We ran r2SCAN with HSE06 band edges on Ti on a Si(001) substrate and found that its n-type barrier height is 0.324 eV and its p-type barrier height is 0.795 eV. Measurements on Ti on Si find a Schottky barrier for electrons of 0.5 eV (n-type) and a Schottky barrier for holes of 0.61 eV (p+ Si contact). We ran r2SCAN+rVV10 with HSE06 band edges on orthorhombic ScAlO3(100) deposited on cubic AlAs(110) and found that its barrier height for holes going from ScAlO3 to AlAs is -3.37 eV and its barrier height for electrons going from AlAs to ScAlO3 is 1.19 eV. When α-GaGeTe(0001) on trigonal BiPO4(0001) is calculated with r2SCAN+rVV10, the work of separation is 0.292 J/m2, the shortest distance across the interface is 3.03 Å and the dipole potential step across the interface is -0.405 eV. When bcc Li(110) on orthorhombic YSi(001), lattice match 2 is calculated with r2SCAN+rVV10, the work of separation is 1.45 J/m2, the shortest distance across the interface is 2.55 Å and the contact potential Vc is 0.0802 eV.